binary-encounter-Bethe (BEB) theory on Hartree-Fock orbitals with an ωB97M-V threshold gives gaseous Mo(C2H4)(CO)4 (name: tetracarbonyl(ethylene)molybdenum) (remark: not checked against measurements; Hartree-Fock's electronic state may differ from DFT's) a total electron-impact ionization cross section at 50 eV of 18.5 Å², a total electron-impact ionization cross section at 70 eV of 20.3 Å², a total electron-impact ionization cross section at 100 eV of 20.4 Å², a total electron-impact ionization cross section at 200 eV of 17.0 Å², a total electron-impact ionization cross section at 500 eV of 10.4 Å² and a total electron-impact ionization cross section at 1000 eV of 6.39 Å². r2SCAN+rVV10 gives the reaction Hf(NEtMe)4 → Hf(NEtMe)3* + NEtMe* (dissociative adsorption) on adsorbate-free (10$\bar{1}$0) surface of wurtzite-type ZnO (surface supercell of 1.34 nm²) (remark: not checked against measurements; charge probably enters the slab's conduction band, so it's sensitive to the k-mesh and method; other bonds change too) a reaction energy (from the separated reactants to the product) of -3.52 eV. r2SCAN-D4//ωB97X-D3(BJ) gives the gas-phase dissociative ionization e⁻ + GeMe3(SiCl3) → GeMe3⁺ + SiCl3 + 2 e⁻ (remark: not checked against measurements) a thermochemical threshold energy at 0 K of 9.48 eV. LC-ωPBE-D3(BJ)/SMD//B3LYP-D4 predicts that the aqueous cleavage of the Ge-H bond of GeH(GeH3)2-H (a cluster model of germanium) by water (2 further explicit waters, in pure water, direct path with no adduct) (remark: this method missed its lab check) has a Gibbs energy of the reactant complex relative to the separated reactants (25 °C) of 18.6 kJ/mol, a Gibbs energy of the transition state relative to the separated reactants (Ge-O forms, Ge-H breaks and H transfer, 25 °C) of 217.1 kJ/mol and a Gibbs energy of the product complex relative to the separated reactants (25 °C) of 29.7 kJ/mol. HSE06-D3//r2SCAN+rVV10 gives CH$_{3}$ on an unpassivated Si(100) wafer surface, p(2×2) with buckled dimers (adsorbed as the whole molecule, 0.85 per square nanometre) (remark: the same calculation in r2SCAN+rVV10 missed its lab check) an adsorption energy (negative if bound) of -3.19 eV. HSE06 predicts that substitutional Co on the Mo site in freestanding 2H-MoSe$_{2}$ monolayer (remark: the spin is unsure; may be a broken-symmetry spin state; such sites, shapes and spins missed their lab check) has a net spin moment (charge +1) of 0.0 μB and a net spin moment (charge 0) of 3 μB. RPBE predicts that interstitial B at the Σ7 (321)[-111] symmetric tilt grain boundary in CsCl-type RuAl (one impurity atom per 1.00 nm²) (remark: not checked against measurements) has a segregation energy from an interstitial site in bulk RuAl (negative if bound) (most stable site) of -1.31 eV. PBEsol on r2SCAN+rVV10 geometries gives a shorted BaTiO$_{3}$-based FeCAP (P4mm phase, (001) orientation) with Ir(001) electrodes (17 cation planes thick, ending in BaO, fcc Ir strained to fit the film, abrupt single-domain model) (remark: the same calculation in r2SCAN+rVV10 missed its lab check; carriers spilled into the film in r2SCAN+rVV10, so barriers and fields reflect a pinned band edge, not the interface; includes any change in the interface's bonding) a change in the electron barrier on polarization switching (pointing away from the electrode minus toward it) of -0.90 eV. PBEsol gives tantalum substituting for cobalt in B20 cobalt monosilicide [P2$_{1}$3] (remark: not checked against measurements) a relaxation volume of 13.1 Å³, a local moment on the solute of 0.0 μB, a change in the total moment from the defect of 0.0 μB, a slope of the formation energy with tensile biaxial strain in the (001) plane of -240 meV/% and a slope of the formation energy with tensile strain under uniaxial stress along [100] of -86 meV/%. r2SCAN predicts that the cubic stacking inclusion, four layers thick, on (0001) in hexagonal germanium [P6$_{3}$/mmc] (two interfaces together, periodic repeat of 59 Å) (remark: not checked against measurements; a shift away from the gap comes only from the repetition) has a calculated band gap narrowing of -0.030 eV, a valence band edge relative to the perfect crystal's of -0.021 eV and a conduction band edge relative to the perfect crystal's of 0.008 eV. r2SCAN gives interstitial chlorine in amorphous indium zinc oxide (In:Zn = 2:1) (where the charge -1 state is a chloride ion with Cl bound to one Zn at 2.43 Å and one In at 2.55 Å, Fermi energy at the conduction band edge, relative to half a Cl$_{2}$ molecule) (remark: a learned potential made the glass; not checked against measurements; one site in one model) a formation energy (charge -1) of -0.41 eV. LAK on r2SCAN geometries predicts that an O atom (bonded to 4 Zn; 3.59 Å from the defect) at an O vacancy holding one H (charge +1; as H on metal; the missing O was bonded to 1 In and 3 Zn; nearest metals Zn at 1.9 Å, Zn at 2.0 Å, In at 2.3 Å, Zn at 2.4 Å and Zn at 3.1 Å) in a-In-Zn-O (cation ratio In:Zn = 1:3) (remark: such values missed their lab check; a learned potential made the glass) has a quadrupole coupling C_Q of ¹⁷O of -1.23 MHz.